| Formula | System | Method | Remark | Gain of s electrons in the atom's sphere (relative to the same atom without the defect) |
|---|---|---|---|---|
| amorphous InGaZnO_x (In/Ga/Zn molar ratio 1/3/6) | Ga atom (with a share of the trapped electrons; neighbours O at 1.91, 1.92 and 1.96 Å; nearest metal Zn at 2.49 Å; 1.54 Å from the defect) at an O vacancy with one H 2.9 Å away (charge -1; as H on metal; the missing O was bonded to 1 Ga and 2 Zn; the metals nearest to the vacant site are Ga at 1.5 Å, Zn at 1.7 Å, Zn at 1.8 Å, Zn at 2.7 Å and Ga at 3.3 Å) | r2SCAN meta-GGA | a learned potential made the glass; metals trap two of the electrons, and in HSE06 such forms are almost never as stable as charge +1 | 0.11 |
| amorphous oxide of Ga and Zn in the atomic ratio 5:1 | Ga atom (with a share of the trapped electrons; neighbours O at 1.92, 1.98 and 2.09 Å; nearest metal Zn at 2.47 Å; 3.84 Å from the defect) at interstitial H (charge -1; as a hydroxyl; nearest metals Ga at 2.5 Å, Zn at 2.6 Å, Ga at 2.7 Å, Zn at 2.8 Å and Ga at 3.0 Å) | r2SCAN meta-GGA | a learned potential made the glass; metals trap two of the electrons | 0.23 |
| a-InGaZnO$_{4}$ (cooling rate 3 K/ps) | Zn atom (with a share of the trapped electrons; neighbours O at 2.00, 2.05 and 2.08 Å; nearest metal Ga at 2.42 Å; 2.46 Å from the defect) at interstitial H (charge -1; as a hydroxyl; nearest metals Zn at 2.5 Å, In at 2.6 Å, In at 2.7 Å, In at 2.7 Å and In at 2.7 Å) | r2SCAN meta-GGA | a learned potential made the glass; metals trap two of the electrons, and in HSE06 such forms are almost never as stable as charge +1; includes a lasting rearrangement of the glass | 0.09 |